First-principles data

formula	system	theory	remark	result
V_O–N complex near the a-HfO2/a-InGa3Zn2O8 interface	2.0 Å into the amorphous HfO2 from interface 1	TASK	one site in one model; shallow levels aren't counted; the defect moves or rebonds away from this site; includes a wider rearrangement of the stack; a more oxidized form may be more stable	thermodynamically stable charge state with EF at the valence band maximum of amorphous InGa3Zn2O8 5 e
interstitial In atom in the vicinity of the a-Al2O3/a-InGa3Zn2O8 interface	1.7 Å into the amorphous InGa3Zn2O8 from interface 1, bonded to 5 O at charge +3, bonded to 3 O + 1 Zn at charge +1	TASK	one site in one model; shallow levels aren't counted; includes a wider rearrangement of the stack	thermodynamically stable charge state with EF at the valence band maximum of amorphous InGa3Zn2O8 3 e; defect charge state with the Fermi level at the conduction band edge of amorphous InGa3Zn2O8 1 e